Computed values

When a neutral O vacancy defect (Vac_O) (site 2 of 2) in rhombohedral ordered In1.5Ga0.5O3 (R3) (pure-element reservoirs, 40-atom supercell) is calculated with DFT-PBEsol, the formation energy is 4.06 eV. We ran DFT-PBE on a neutral Be-on-Co antisite (Be_Co) in cubic intermetallic BeCo (Pm-3m) (supercell of 32 atoms, under cobalt-rich conditions) and found that its formation energy is 0.71 eV. When a neutral N vacancy defect (Vac_N) (site 3 of 4) in monoclinic GeSi2N4 (Cc) (pure-element reservoirs, 28-atom supercell) is calculated with DFT-PBEsol (remark: doubtful: it includes the strain energy of another functional's geometry), the formation energy is 4.37 eV. When a neutral Co vacancy defect (Vac_Co) in tetragonal intermetallic RuCoAl2 (P4/mmm) (pure-element reservoirs, 32-atom supercell) is calculated with DFT-PBEsol, the formation energy is 1.56 eV. We ran SevenNet-l3i5+D3(BJ) (machine-learned potential) on a neutral C vacancy (site 2 of 4) in SnSi3C4 (P3m1) (32-atom cell, from the pure elements) and found that its formation energy is -0.79 eV. When a neutral Sn vacancy defect (Vac_Sn) (site 1 of 2) in monoclinic ordered Sn0.2Si0.8 (Cm) (supercell of 30 atoms, under silicon-rich conditions) is calculated with DFT-PBE, the formation energy is 3.43 eV. We ran PET-MAD-S 1.6 (machine-learned potential) on a neutral Os vacancy in Zr2OsCu (P4/mmm) (32-atom cell, from the pure elements) and found that its formation energy is 1.60 eV. We ran PET-OMAD-S (machine-learned potential) on a neutral Si vacancy defect (Va_Si) (next to 4 Si, 6 Ti and 2 V) in orthorhombic Ti5V3Si8 (titanium vanadium silicide) (Cmmm) (pure-element reservoirs, 32-atom supercell) and found that its formation energy is 1.86 eV. We ran PET-OMat-S (machine-learned potential) on a neutral N vacancy (next to 1 Al, 1 Ga and 2 In) in InGaAlN3 (Cm) (36-atom cell, from the pure elements) and found that its formation energy is 1.78 eV. When a neutral Al vacancy defect (Vac_Al) in rhombohedral ordered Sc0.75Al0.25N (R-3m) (pure-element reservoirs, 32-atom supercell) is calculated with MACE-MPA-0 (machine-learned potential), the formation energy is 6.97 eV. When a neutral Te-on-S antisite (Te_S) in trigonal Mg3Cd3S3Te2Se (P31m) (pure-element reservoirs, 36-atom supercell) is calculated with DFT-r2SCAN (remark: doubtful: it includes the strain energy of another functional's geometry), the formation energy is 0.57 eV. We ran optB86b-vdW on a neutral W vacancy defect (Vac_W) in beta-tungsten disilicide (supercell of 27 atoms, under tungsten-rich conditions) (remark: doubtful: it includes the strain energy of another functional's geometry) and found that its formation energy is 1.92 eV. We ran SevenNet-0 (machine-learned potential) on a neutral Ge vacancy defect (Vac_Ge) in A15 niobium-germanium (supercell of 32 atoms, under germanium-rich conditions) and found that its formation energy is 3.51 eV. When a neutral As-on-Ga antisite (As_Ga) (site 2 of 2) in monoclinic InGaAlAs3 (indium gallium aluminum arsenide) (Pm) (pure-element reservoirs, 24-atom supercell) is calculated with DFT-PBEsol, the formation energy is 1.92 eV. We ran MACE-MPA-0 (machine-learned potential) on neutral H in an interstitial position (H_i) in hexagonal ScAlCO (P6_3mc) (pure-element reservoirs, 32-atom supercell) and found that its formation energy is 0.76 eV. When a neutral Ti interstitial in TiSiC2 (R3m) (28-atom cell, from the pure elements) is calculated with PET-MAD-S 1.6 (machine-learned potential), the formation energy is 2.02 eV.